compound; method; remark; sample-to-sample standard deviation of the diffusion activation energy, charge +1, 100–400 °C [eV]
interstitial H in amorphous In-Si-Zn oxide (In:Si:Zn = 3:1:2); HSE06 + transition-state theory with r2SCAN prefactors; "a learned potential made the glass; the activation energy is too high, to judge by measurements on In-Ga-Zn oxides"; 0.10